According to GGA-PBE, a sheet of TiMo3S6Se2 has an a-axis length of 6.542 Å, a unit cell dimension b of 11.32 Å, an average nearest-neighbor distance of 2.434 Å, a vertical height h between the lowest and highest atoms of 3.256 Å, a shortest Mo nearest-neighbour distance of 2.406 Å and a distance from Mo to its farthest first-shell neighbor of 2.554 Å.

According to GGA-PBE, Pt2Ni2GeSi3 (Pm) has an a-axis length of 5.464 Å, a unit cell dimension b of 3.496 Å, a c of 5.918 Å, a theoretical density of 9.760 g/cm^3, an average nearest-neighbor distance of 2.369 Å and a conventional-cell β of 90.22 degrees.

According to GGA-PBE, Pb2SnTiO6 (R3m) ((0001)-plane biaxial strain: +1%) has an a-axis length of 5.800 Å, a c of 14.12 Å, a theoretical density of 8.202 g/cm^3, an average nearest-neighbor distance of 2.091 Å, a shortest O nearest-neighbour distance of 1.921 Å and a distance from O to its farthest first-shell neighbor of 2.160 Å.

According to GGA-PBEsol, Co2ZrSnH6 (Amm2) ((001)-plane biaxial strain: -1.6%) has an a-axis length of 4.422 Å, a unit cell dimension b of 3.336 Å, a c of 11.26 Å, a theoretical density of 6.675 g/cm^3, an average nearest-neighbor distance of 1.711 Å and a shortest H nearest-neighbour distance of 1.550 Å.